Computed values

hexagonal TaN [P-6m2], vacancy-assisted Mo migration, on Ta's site, paired with a vacancy of Ta by PBEsol on r²SCAN geometries (remark: the same calculation in r2SCAN missed its lab check) => activation energy of diffusion at a fixed vacancy concentration 3.54 eV
the aqueous equilibrium [MoF6(OH)]⁻ ⇌ [MoOF6]²⁻ + H⁺ by r²SCAN-D4/SMD//B3LYP-D4 with no outer waters and a literature proton hydration energy (remark: the same calculation in ωB97M-V/SMD missed its lab check; the method's mean absolute error on like measurements is 4.0 log units) => dissociation constant (pKa, 25 °C) -8.5
amorphous InGaZnO4 of low density (4.75 g/cm³), O atom (bonded to 2 Ga and 1 Zn; 2.76 Å from the defect) at interstitial H (charge -1; as H on metal; nearest metals In at 1.8 Å, Ga at 3.0 Å, Ga at 3.0 Å, In at 3.0 Å and Zn at 3.1 Å) by HSE06 on r²SCAN geometries (remark: such values missed their lab check; a learned potential made the glass; usually not the lowest form at this charge) => ¹⁷O C_Q 5.38 MHz
amorphous HfO2 with 6.7 OH per nm², MoO2Cl2 adsorbed on a full inhibitor layer of butanethiol (bound by BuSH + OH* → C4H9S* + H2O; 3.3 per nm²), less one molecule per cell,, 1.19 nm² cell by transition-state theory on rev-vdW-DF2//r²SCAN+rVV10 (remark: not checked against measurements; one patch of a glass that a learned potential made; with estimated vibrations) => Arrhenius activation energy for molecular desorption (400 °C) 0.99 eV, log10(k_des/s⁻¹) for molecular desorption at 250 °C 8.7, log10(k_des/s⁻¹) for molecular desorption at 400 °C 10.9, log10(k_des/s⁻¹) for molecular desorption at 550 °C 12.2
gas-phase reaction AlCl2(OH) → AlCl(OH) + Cl by r²SCAN-D4//PBE0-D3(BJ) (remark: not checked against measurements) => bond dissociation enthalpy (BDE) at 298 K 480.0 kJ/mol
dissociation of adsorbed CCCC into 2 adsorbed C2 on the Al-terminated RuAl(100) surface by harmonic transition-state theory on optB88-vdW//rev-vdW-DF2 (remark: the same calculation in rev-vdW-DF2 missed its lab check on barriers) => log10 of the forward rate constant in s⁻¹ at 200 °C 7.2, log10 of the forward rate constant in s⁻¹ at 300 °C 8.2, log10 of the forward rate constant in s⁻¹ at 400 °C 8.9, base-10 logarithm of the per-site reverse rate constant in s⁻¹ at 300 °C and unit coverages 7.2
bare, unpassivated (110) GaAs, O atom (bonded to H and C) of intact adsorbed acetic acid, coverage 0.74 per nm² by PBEsol ΔSCF on r²SCAN+rVV10 geometries (remark: not checked against measurements; less sure, as electrons probably drifted into a level that the hole pulls down) => O 1s core-level shift (CLS) from the O with H and C as bonded neighbors in an isolated AcOH molecule -1.27 eV
α-cristobalite SiO2(101) slab terminated by 4.9 single Si–OH groups per nm² of surface, etch step (*NH)(*O)2SiF + HF(g) + NH3(g) → (*NH)(*O)SiF2 + *OH + NH3(g) (HF breaking the Si-O back bond, with NH3 as the proton's relay; NH in place of one of the site's O neighbours), 1.63 nm² cell by r²SCAN+rVV10 => theoretical energy gap Eg of the thin slab with its surface states prior to the reaction 5.99 eV, theoretical post-step slab gap (thin slab, incl. surface states, free of gaseous products) 5.86 eV
Ga-doped Si3Ge (P-4m2, 6.25% of Ge sites substituted, 7.5×10²⁰ cm⁻³), ordered alloy, periodic array of neutral dopants, at the undoped r2SCAN lattice, no spin-orbit coupling by DFT (r2SCAN) (remark: the same calculation in HSE06 missed its lab check) => c-axis optical effective mass of the pure host with the Fermi level rigidly shifted to give the same hole density 0.343 m_0, rigid-band in-plane (⊥ c) optical effective mass of the undoped host at the same hole density 0.344 m_0
monoclinic ZrO2 [P21/c], Ru on Zr's site, in its lowest form at each charge by hybrid DFT (HSE06) (remark: the supercell may bias an open shell's anisotropy; not checked against measurements) => formation energy change ΔE_form at the VBM for defect charge -1 and a -1.5% hydrostatic change in cell volume -6 meV, formation energy change ΔE_form at the VBM for defect charge -1 and a +1.5% hydrostatic change in cell volume 31 meV, formation enthalpy change of the defect in charge state -1 with -2% equibiaxial strain in the (001) plane, Fermi energy at the valence-band edge -24 meV, formation enthalpy change of the defect in charge state -1 with +2% equibiaxial strain in the (001) plane, Fermi energy at the valence-band edge 48 meV, formation energy change ΔE_form at the VBM for defect charge -1 (uniaxial stress ∥ [100], -1% strain) 38 meV, formation energy change ΔE_form at the VBM for defect charge -1 (uniaxial stress ∥ [100], +1% strain) -34 meV
Ti_W–H_ad complex in free-standing monolayer 2H-WSe2 by rev-vdW-DF2 (remark: the same atoms are lower as another defect; a lower bound, as the guest's own compounds aren't counted; not checked against measurements) => E_form (neutral, W-rich, Ti ref. hcp Ti, H ref. H2 gas) -0.17 eV, E_form (neutral, Se-rich, Ti ref. hcp Ti, H ref. H2 gas) -1.65 eV
rutile MgF2, B_i by hybrid DFT (HSE06) (remark: a lower state may be missing; the host's gap may be too narrow; this method missed its lab check) => E(3+/+) - E_VBM 5.66 eV, E_CBM - E(3+/+) 3.80 eV, E(+/0) - E_VBM 7.52 eV, E_CBM - E(+/0) 1.95 eV, E(0/-) - E_VBM 7.84 eV, E_CBM - E(0/-) 1.63 eV
gas-phase reaction Nb(N(CH3)2)5 → Nb(CH3NCH2)(N(CH3)2)3 + HN(CH3)2 by ωB97M(2)//PBE0-D3(BJ) (remark: the same calculation in ωB97M-V missed its lab check on main-group barriers) => activation enthalpy ΔH‡ at 298 K, one step 130.8 kJ/mol
RhSi growth on the Si-terminated (011) surface of MnP-type RhSi (lattice parameters b < a < c) by thermal ALD with (C5H5)Rh(C2H4)2 first and SiH2I2 second, doses: 10 Pa for 2 s then 100 Pa for 10 s, with 5 s purges by a mean-field microkinetic model on optB88-vdW//rev-vdW-DF2 (worse than guessing on published processes) (remark: this model missed its lab check; the model has no sink for the precursor's carbon, so any that stays limits growth; some by-products' volatility is assumed; self-limited growth, with solid SiC favoured) => net number of Rh atoms deposited per unit area per cycle at 300 °C 1.2 atoms/nm², net number of Si atoms deposited per unit area per cycle at 300 °C 1.6 atoms/nm²
gas-phase reaction Ti(NEtMe)4 + HF → TiF(NEtMe)3 + HNEtMe by r²SCAN-D4//PBE0-D3(BJ) (remark: not checked against measurements) => heat of reaction at 298 K (ΔH, negative if exothermic) -123.2 kJ/mol
reaction TiCpCl3* + H* → TiCpCl2* + HCl* on Al-terminated Al3Ti(110) by optB88-vdW//rev-vdW-DF2 (remark: this method puts whole depositions too far uphill) => surface reaction energy ΔE, each adsorbate in its own cell 0.60 eV
diamond cubic Si [Fd-3m], interstitial Fe, neutral, 2 unpaired electrons, 1e20 defects/cm³ by HSE06 (partly with r²SCAN force constants) + T-matrix and Boltzmann transport (remark: the same calculation in r2SCAN missed its lab check; leaves out scattering by the defect's spin or reorientation; from a small supercell, whose images affect the defect strongly) => avg. phonon-defect relaxation rate 1/τ_def (f = 1 THz) 0.11 ns⁻¹, avg. phonon-defect relaxation rate 1/τ_def (f = 1.5 THz) 0.70 ns⁻¹, avg. phonon-defect relaxation rate 1/τ_def (f = 2 THz) 2.9 ns⁻¹, avg. phonon-defect relaxation rate 1/τ_def (f = 3 THz) 37 ns⁻¹, avg. phonon-defect relaxation rate 1/τ_def (f = 4 THz) 83 ns⁻¹, avg. phonon-defect relaxation rate 1/τ_def (f = 6 THz) 100 ns⁻¹
zinc-blende Si0.5Ge0.5, Zn_i, an ordered alloy, in the lowest form on its migration path by DFT-PBEsol (remark: a rival form or path lies close; not checked against measurements) => diagonal component of the isotropic elastic dipole tensor, P11 = P22 = P33 (charge state +2, EF at VBM, positive for lattice expansion) 6.9 eV
gas-phase dissociative electron attachment e⁻ + Me2SO2 → CH3SO2⁻ + CH3, parent molecule: dimethyl sulfone by ωB97M-V//ωB97X-D3(BJ) (remark: not checked against measurements) => thermochemical reaction threshold ΔE(0 K) 0.55 eV
the aqueous cleavage of the Ge-O bond of Ge(OH)3-OH by F⁻, 3 further explicit waters, etchant at 1 mol/L, associative path by ωB97M-V/SMD//B3LYP-D4 (remark: this method missed its lab check) => ΔG(separated reactants → reactant complex) at 25 °C 16.6 kJ/mol, Gibbs free energy change at 25 °C from the separated reactants to transition state 1 (Ge-F bond-forming step) 25.2 kJ/mol, Gibbs free energy at 25 °C of adduct intermediate Int1 referenced to the infinitely separated reactants 9.8 kJ/mol, Gibbs energy ΔG of the 2nd intermediate (addition complex) relative to the infinitely separated reactants at 25 °C 68.4 kJ/mol, Gibbs free energy of TS3 (Ge-O bond cleavage and H transfer) relative to the separated reactants at 25 °C 69.5 kJ/mol, G_rel of the product complex (25 °C, reference: infinitely separated reactants) 9.5 kJ/mol
clean ruthenium (0001) surface, reaction MoO2Cl2 → MoO2Cl* + Cl* at a full inhibitor layer of trimethoxy(propyl)silane (bound by Si(nPr)(OMe)3 → SiC6H15O3* + ½ H2; 1.9 per nm²), less one molecule per cell,, 1.57 nm² cell, gas at 10 Pa by transition-state theory on r²SCAN+rVV10 (remark: not checked against measurements; an upper limit; with estimated vibrations) => decadic logarithm of the reaction probability per incident molecule at 400 °C 0.0
bare alpha-Al2O3 (0001), I atom (bonded to Hf) of intact adsorbed HfI4, coverage 0.73 per nm² by PBEsol ΔSCF on r²SCAN+rVV10 geometries (remark: its lab check passed, but had no case like this; at best metastable, as a reacted form is lower) => EB(I 3d5/2) (adsorbate-free surface E_vac = 0, calibrated to one experimental line) 623.95 eV
gaseous WHF3, name: trifluorohydridotungsten by ωB97X-D3(BJ) => W–H distance 1.671 angstrom, tungsten–fluorine distance (centre to ligand) 1.868 angstrom, F–W–F interatomic angle 118 °, minimum bond angle θ(F–W–H) 98 °, widest angle at tungsten between W–F and W–H bonds 99 °
gas-phase dissociation AlCl2(OPh)⁺ → AlCl(OPh) + Cl⁺ by ωB97M-V//ωB97X-D3(BJ) (remark: not checked against measurements) => energy change on dissociation at 0 K 9.82 eV
gaseous AlH2(NMe3), name: dihydrido(trimethylamine)aluminium by PBE0-D3(BJ)//ωB97X-D3(BJ) (remark: not checked against measurements) => vertical IP 6.20 eV, adiabatic ionization energy (AIE) 5.32 eV, adiabatic electron affinity Eea 0.18 eV, first VDE of the corresponding monoanion 0.54 eV
V_O with added Cl near the a-HfO2/a-In2O3 interface, 5.4 Å into the amorphous HfO2 from interface 1 by hybrid DFT (HSE06) (remark: one site in one model; not checked against measurements) => binding energy with respect to atomic Cl (positive = exothermic binding), q = +1 → +1 4.69 eV
gas-phase dissociative ionization e⁻ + n-C3F7I → n-C3F7⁺ + I + 2 e⁻, parent molecule: heptafluoro-1-iodopropane by B2GP-PLYP-D3(BJ)//ωB97X-D3(BJ) (remark: this method's mean absolute error is over its lab check's limit) => thermochemical reaction threshold ΔE(0 K) 11.29 eV
pristine (100) surface of TiN, reaction [C4H9S]* + Ru(chd)(CO)3 → [C4H9S]Ru(chd)(CO)2* + CO (Ru(chd)(CO)3 = tricarbonyl(1,3-cyclohexadiene)ruthenium) at a full inhibitor layer of butanethiol (bound by BuSH → C4H9S* + ½ H2; 5.6 per nm²), less one molecule per cell,, 1.78 nm² cell by optB88-vdW//r²SCAN+rVV10 (remark: not checked against measurements; a higher saddle may lie on the way; an unconfirmed saddle; the reference layer relaxed to a lower form) => transition-state energy referenced to the reactants at infinite separation 2.02 eV, transition-state energy relative to the adsorbed state 2.73 eV
orthorhombic K3Hg11 [Immm], r2SCAN structure, axes a < b < c by LAK + Boltzmann transport with a constant mean free path (remark: the same calculation in r2SCAN missed its lab check; the mean Hall coefficient's sign depends on the scattering that is assumed) => normal Hall coefficient at 295 K (low field along a, negative for n-type conduction) -5.16 ×10⁻¹⁰ m³/C, ordinary Hall effect (OHE) coefficient in a weak b-axis magnetic field at 295 K (negative for electrons) 6.48 ×10⁻¹⁰ m³/C, normal Hall coefficient at 295 K in a weak magnetic field parallel to c (negative for n-type conduction) -4.93 ×10⁻¹⁰ m³/C, direction-averaged ordinary low-field Hall coefficient RH at 295 K (negative for electrons) -1.20 ×10⁻¹⁰ m³/C
monolayer InSe on a polar monolayer of α-In2Se3-type Ga2Te3, 1×1 on 1×1 cells, the polar layer strained to fit, the polar layer's dipole away from InSe, which lies on its sixfold side by r²SCAN+rVV10 (remark: not checked against measurements) => interlayer binding energy 16.06 meV/Å^2, interlayer distance between facing atomic planes 3.280 angstrom, change in electrostatic potential from the vacuum below to the vacuum above -0.926 V, polar-layer-to-InSe electron transfer per unit area 0.81 ×10¹² cm⁻²
Cl at a Σ = 11 (332)[1-10] symmetric tilt GB in body-centred cubic Mo, most stable site, one solute atom per 0.93 nm² by DFT (r2SCAN) => minimum Cl-Mo distance from the solute 2.28 angstrom, Bader partial charge of the Cl impurity atom -0.94 e, Voronoi atomic volume of segregated Cl 13.4 Å3
Ta-doped Σ3 (112)[1-10] symmetric tilt grain boundary of fcc Rh, one solute atom per 0.71 nm² by RPBE (remark: only its sign in r2SCAN was checked against measurements) => Rice-Wang change in work of separation per solute atom, solute at its most stable site on either fracture surface (negative if embrittling) -0.34 eV